First-principles data

Crystal  System  Theory  Remark  Log10 of the rate constant of the reaction from the adsorbed state in s⁻¹ (250 °C)
bare Ru(0001)  reaction Ru(chd)(CO)3 → Ru(chd)(CO)3* (between the inhibitors; Ru(chd)(CO)3 = tricarbonyl(1,3-cyclohexadiene)ruthenium) at a full inhibitor layer of (dimethylamino)trimethylsilane (bound by SiMe3(NMe2) → SiC5H14N* + ½ H2; 1.9 per nm²), 1.57 nm² cell, gas at 10 Pa  transition-state theory on rev-vdW-DF2//r2SCAN+rVV10  not checked against measurements; from a constrained structure, not a true saddle; the inhibitors move aside, over an unknown barrier; the top may be a constrained point on the way into the layer; with estimated vibrations  11.1
methylated amorphous SiO2 (a model of SiOCH), with 2.8 Si-CH3 and 1.4 OH per nm²  reaction [C5H9O2]* + Ru(tmm)(CO)3 → [C5H9O2]Ru(tmm)(CO)2* + CO (Ru(tmm)(CO)3 = tricarbonyl(trimethylenemethane)ruthenium) at a full inhibitor layer of pivalic acid (bound by tBuCOOH + OH* → C5H9O2* + H2O; 0.7 per nm²), 1.45 nm² cell, gas at 10 Pa  transition-state theory on ωB97M-V//r2SCAN+rVV10  not checked against measurements; an unconfirmed saddle; one patch of a glass that a learned potential made; the slab may have a lower form; with estimated vibrations  -5.0
amorphous Al2O3 surface bearing 7.2 OH groups per nm²  reaction Hf(NO3)4 → Hf(NO3)3* + NO3*, supercell area 1.11 nm², p_gas = 10 Pa  transition-state theory on HSE06-D3(BJ)//r2SCAN+rVV10  r2SCAN+rVV10 missed its lab check on sticking probabilities; a lower path may exist; includes a surface proton's move; one patch of a glass that a learned potential made; other bonds change too; the slab has a lower form; with estimated vibrations  -4.0
amorphous Si3N4 with surface densities of 4.3 NH2 and 4.3 NH per nm²  reaction N-H* + MoCp2H2 → N-MoH(C5H5)2* + H2 (MoCp2H2 = bis(cyclopentadienyl)dihydridomolybdenum), supercell area 1.16 nm², p_gas = 10 Pa  transition-state theory on rev-vdW-DF2//r2SCAN+rVV10  this method missed its lab check on sticking probabilities; its edge-sharing tetrahedra may be unusually reactive; one patch of a glass that a learned potential made; the slab has a lower form; with estimated vibrations  -11.9
amorphous HfO2 surface bearing 6.7 OH groups per nm²  reaction Ru(tmm)(CO)3 → Ru(tmm)(CO)2* + CO (Ru(tmm)(CO)3 = tricarbonyl(trimethylenemethane)ruthenium) at a full inhibitor layer of trimethoxy(propyl)silane (bound by Si(nPr)(OMe)3 + H* → SiC5H13O2* + CH4O; 2.5 per nm²), supercell area 1.19 nm², p_gas = 10 Pa  transition-state theory on HSE06-D3(BJ)//r2SCAN+rVV10  not checked against measurements; from a constrained structure, not a true saddle; one patch of a glass that a learned potential made; with estimated vibrations  -37.9
bare W(110) surface  reaction Mo(NMe2)4 → Mo(NMe2)3* + NMe2* (Mo(NMe2)4 = tetrakis(dimethylamido)molybdenum) at a full inhibitor layer of acetylacetone (enol) (bound by Hacac → C5H7O2* + ½ H2; 2.7 per nm²), supercell area 1.48 nm², p_gas = 10 Pa  transition-state theory on rev-vdW-DF2//r2SCAN+rVV10  not checked against measurements; a structure isn't fully relaxed; from a constrained structure, not a true saddle; its electronic state is in doubt; the inhibitors move aside, over an unknown barrier; with estimated vibrations  -47.4